Simulation summary

RuAl in No. 221, freestanding [100]-oriented nanowire, 0.95 nm in diameter,, 16 atoms per repeat, as Al8Ru8, 300 K, current along the wire; RPBE on rescaled r2SCAN geometries (remark: not checked against measurements; functionals differ widely on its moments); ballistic conductance 13.0 G₀; area-normalized ballistic conductance 1.38 ×10¹⁵ S/m²; ballistic G/A as a fraction of the bulk value 1.11; CRTA conductivity divided by the bulk value at identical τ 0.770; majority-spin fraction of the ballistic conductance 47 %
t-phase (P42/nmc) HfO2 with La and Ti dopants on 12.5% and 6.25% of the cation sites and compensating vacancies on 3.12% of the O sublattice, stress-free, one quasi-random Hf26La4Ti2O62 cell; HSE06 on r2SCAN+rVV10 geometries (remark: not checked against measurements; the polar phase is strongly distorted; the tetragonal cell is distorted, and is tetragonal only on average); ΔE_HOMO relative to the polar Pca2_1 phase, aligned at the anions -0.02 eV; CBM relative to the polar Pca21 phase's CBM, anion-aligned 0.21 eV
SiF2CH3/NbSi2(10-12) (Si-terminated); r2SCAN+rVV10//rev-vdW-DF2 (remark: the same calculation in rev-vdW-DF2 missed its lab check); E_f (vs. CH4(g), SiH4(g), HF(g), H2(g)) -3.18 eV
gas-phase reaction HF + cyclo[CH2SiH2CH2SiH2] → CH3SiH2CH2SiH2F, second reactant: a molecular model of a carbosilane ring of two Si; surface modeled: a low-k organosilicate; r2SCAN-D4//ωB97X-D3(BJ) (remark: not checked against measurements); Δ_rH(298 K) -220.1 kJ/mol